First-principles data

At the r²SCAN+U level, CoO3Rb2 in Cmce, orthorhombic shows a rigidity modulus of 17.5 GPa, a modulus of elasticity in tension of 45.3 GPa, a transverse contraction ratio of 0.29, a ρ_calc of 4.06 g/cm³, a hydrostatic bulk modulus of 36.0 GPa and a universal anisotropy factor AU of 1.1.
According to DFT (r2SCAN), GaOSbSc4 in Cmcm, orthorhombic has a Sc 3d electron count per atom (filled states) of 1.8, a centre of gravity of the occupied Sc 3d states with respect to the Fermi energy of -2.30 eV, a Ga 4s electron count per atom (filled states) of 1.3, a centre of gravity of the occupied Ga 4s states with respect to the Fermi energy of -6.49 eV, a Ga 4p electron count per atom (filled states) of 2.9 and a centre of gravity of the occupied Ga 4p states with respect to the Fermi energy of -1.77 eV.
At the DFT (r2SCAN) level, Al3Ge3Sc in R-3, rhombohedral shows an interband ε2 at 3 eV of 22 and an interband ε2 at 5 eV of 13.
At the DFT (r2SCAN) level, FeSn2 in Fddd, orthorhombic shows an absolute value of the spin moment μS at the Fe site (SOC included) of 2.67 Bohr magnetons and a total spin moment (SOC included) of 2.35 μB per formula unit.
According to DFT (r2SCAN), CoGe4Ir3Y2 in P-4m2, tetragonal has a net magnetic moment μ of 0.00 μ_B/atom.
According to r²SCAN+rVV10, Cl5K2La in Pnma, orthorhombic has an electron effective mass for density of states calculations of 32 mₑ, a NC (300 K) of 4.5e+21 cm^-3, a CB1–CB2 separation of 0.00 eV, an effective hole mass of 4.1 mₑ, a valence-band density-of-states effective mass of 7.5 mₑ and an effective DOS Nv (T = 300 K) of 5.1e+20 cm^-3.
At the r²SCAN+SOC level, LiNa3O6TeZn in C2, monoclinic shows a spin splitting of the valence band of 7 meV and a spin-orbit-induced spin splitting in the conduction band of 0.00 meV.
According to r²SCAN+rVV10, AsGePSn in P3m1, trigonal has a centre of gravity of the occupied Ge 4p states with respect to the Fermi energy of -4.28 eV, an As 4s electron count per atom (filled states) of 1.7, a centre of gravity of the occupied As 4s states with respect to the Fermi energy of -11.19 eV, an As 4p electron count per atom (filled states) of 3.5, a centre of gravity of the occupied As 4p states with respect to the Fermi energy of -3.72 eV and a P 3p electron count per atom (filled states) of 3.6.
At the r²SCAN shifted to the HSE06 gap level, F8Hg2PbSr in I-4m2, tetragonal shows a static index of refraction (electronic only) of 1.73, an ion-clamped dielectric constant of 2.99, a refractive index at 589 nm of 1.77, a double refraction at long wavelengths of 0.001, a birefringence at a wavelength of 589 nm of 0.002 and a νd of 28.
According to DFT (r2SCAN), CoGaY2 in Amm2, orthorhombic has a CIE L* of 79, an a* (CIELAB colour) of 1, a b* (CIELAB color) of 6 and a CIE 1976 a,b chroma of 6.
At the DFT (r2SCAN) level, Zn4P6ON12 in I-43m shows a mean Bader charge on zinc atoms of 1.28 e, a mean Bader charge on phosphorus atoms of 3.65 e, a mean Bader charge on oxygen atoms of -1.27 e and a mean Bader charge on nitrogen atoms of -2.14 e.
At the r²SCAN+rVV10 level, MnPtS4 in C2/m, monoclinic shows a mean Bader charge on manganese atoms of 1.34 e, a mean Bader charge on platinum atoms of 0.54 e and a mean Bader charge on sulfur atoms of -0.47 e.